Calculated properties

rVV10 run on TaF₃Br (C2/m) finished: lowest zone-center optical phonon frequency (negative if imaginary) = 44.97 1/cm
DFT-HSE06 run on Ag3VO4 (P-43m) finished: calculated band gap = 1.70 eV
DFT-HSE06 run on Mo₂Co₅Rh (Amm2), (010) biaxial strain, ε = +3% finished: calculated band gap = 0.00 eV
DFT-r2SCAN run on CoInAl₄ (Pm) finished: electronic DOS in a window of about ±0.2 eV centered on the Fermi energy = 0.353 states/eV per atom
HSE06+D3 run on ordered GaSe₀.₅S₀.₅ (Cm) finished: bulk modulus B = 19 GPa
PBEsol+D3 run on SrAsH (R3m) finished: mean atomic volume = 20.9 A^3/atom
DFT-PBEsol run on Y₂Mg₃Si₂ (C2/m) finished: electronic DOS in a window of about ±0.2 eV centered on the Fermi energy = 0.520 states/eV per atom, Voigt–Reuss–Hill shear modulus = 48.05 GPa, Young's modulus (Voigt–Reuss–Hill average) = 115.6 GPa, Poisson's ratio from the Hill-averaged bulk and shear moduli = 0.203, polycrystalline longitudinal sound velocity = 6.175 km s⁻¹, speed of sound (shear waves, polycrystal) = 3.769 km s⁻¹
DFT-HSE06 run on GeAs₂O₇ (P6₃/m) finished: crystal density = 4.018 g cm⁻³, mean nearest-neighbor separation = 1.697 Å, unit-cell edge length a = 4.975 Å, length of lattice vector c = 12.90 Å, avg. NN distance at the Ge site (6 neighbors) = 1.876 Å
MACE-MPA-0 (machine-learned potential) run on PdCoNi₆ (Pmm2) finished: bulk modulus B = 201 GPa
PBEsol+SOC run on Co₄Rh (I4/m) finished: electronic DOS in a window of about ±0.2 eV centered on the Fermi energy = 1.275 states/eV per atom, highest spin magnetic moment among all atomic sites = 1.745 μ_B, largest absolute orbital contribution to an atom's magnetic moment = 0.081 μ_B
DFT (LDA) run on TiNBr (R-3m) finished: Voigt–Reuss–Hill shear modulus = 26.39 GPa, Young's modulus (Voigt–Reuss–Hill average) = 68.89 GPa, stiffness matrix element C11 = 187.4 GPa, stiffness matrix element C12 = 78.45 GPa, stiffness matrix element C13 = 19.15 GPa
vdW-DF2 run on B4PAsSb2 (Amm2) finished: mh* (harmonic average over directions) = 0.238 m_e
r²SCAN+D3(BJ) run on C₆H₄Br₂O₂Se (Pc), under 1 GPa (remark: doubtful) finished: electron effective mass m* = 1.04 m_e
DFT-r2SCAN run on TiIr (Pmma) finished: R(589 nm) = 56.81 %, n(193 nm) = 1.102
r²SCAN+D3(BJ) run on HfSn₄S₈Se₂ (C2/m), (001) biaxial strain, ε = -1.5% finished: unit-cell edge length a = 22.57 Å, b = 3.620 Å, length of lattice vector c = 8.851 Å, crystal density = 5.070 g cm⁻³, mean nearest-neighbor separation = 2.564 Å, shortest Se nearest-neighbour distance = 2.657 Å
PBEsol+DMFT run on FeAg8 (I4/mmm) finished: maximum PM-phase persistent d-shell moment = 2.786 μ_B, largest instantaneous d-shell magnetic moment = 2.854 μ_B